With PET-OMat-S (machine-learned potential), we obtain for gamma-titanium monoaluminide a mean atomic volume of 16.2 Å3/atom.